Computed values

Task: estimate the mBEEF result for CuPd2Sn (space group P4/mmm) (remark: doubtful: it includes the strain energy of another functional's geometry).
Answer: energy of mixing from Pd3Sn and Cu3Sn in the Pm-3m structure -59.16 meV/atom

Q: What does vdW-DF-cx give for Cu$_2$PdSn (space group P4/mmm, no. 123) (remark: doubtful: it includes the strain energy of another functional's geometry)?
A: The energy of mixing from Pd3Sn and Cu3Sn in the Pm-3m structure is -30.03 meV/atom.